Q: What does DFT-PBEsol give for Cs2SCl4Br2 (I4/mmm)?
A: The mean atomic volume is 30 Å^3/atom.

Q: What does rSCAN give for BaMg2P2O8 (P-3)?
A: The mean atomic volume is 15 Å^3/atom.

Q: What does DFT-HSE06 give for the Ca-Nb-Pt compound CaNb2Pt2 (Fmmm)?
A: The mean atomic volume is 21 Å^3/atom.

Task: estimate the DFT-HSE06 result for La3CBi (Pm-3m).
Answer: mean atomic volume 28 Å^3/atom

Task: estimate the DFT-r2SCAN result for the Ca-Hg-Sn compound Ca2HgSn (Fm-3m).
Answer: mean atomic volume 28 Å^3/atom

Task: estimate the PET-OMAD-S (machine-learned potential) result for Cd4STe3 (Cm).
Answer: mean atomic volume 32 Å^3/atom

Q: What does GAM give for RbAu2AsS4 (I222)?
A: The mean atomic volume is 29 Å^3/atom.

Q: What does SG4 give for Ga2S2Te (I41md)?
A: The mean atomic volume is 25 Å^3/atom.

Task: estimate the MACE-MPA-0 (machine-learned potential) result for FeSbSe (P21/c).
Answer: mean atomic volume 18 Å^3/atom

Task: estimate the DFT-r2SCAN result for Mo2AlC (molybdenum aluminum carbide) (R3m).
Answer: mean atomic volume 13 Å^3/atom

Q: What does DFT-r2SCAN give for HfTaPt2Si2 (hafnium tantalum platinum silicide) (Pmn21)?
A: The mean atomic volume is 15 Å^3/atom.

Task: estimate the DFT-PBEsol result for the Mo-Co-Rh compound Mo2CoRh5 (Amm2).
Answer: mean atomic volume 13 Å^3/atom